| Crystal | Symmetry | Method | Result |
|---|---|---|---|
| AuBaGe3Sr | Fmmm, #69 | r²SCAN | mean Bader atomic volume of barium 27.0 Å3; mean Bader atomic volume of strontium 20.7 Å3; mean Bader atomic volume of gold 30.1 Å3; mean Bader atomic volume of germanium 27.1 Å3 |
| Ag3CaO12Rh4 | Im-3, #204 | r²SCAN | lightness (L*) 65; CIE 1976 a* coordinate 5; b* (CIELAB color) 0.00; C*ab 5 |
| Ba2CuCr2F14 | C2/c | r²SCAN+U | V/N 14 Å^3/atom |
| BeK2Se4V | Fddd, #70 | r²SCAN+rVV10 | K 3p orbital occupancy per atom 6.0; occupied K 3p band center relative to the Fermi level -14.55 eV; V 3d orbital occupancy per atom 3.7; occupied V 3d band center relative to the Fermi level -2.67 eV; Se 4p orbital occupancy per atom 4.7; occupied Se 4p band center relative to the Fermi level -3.04 eV |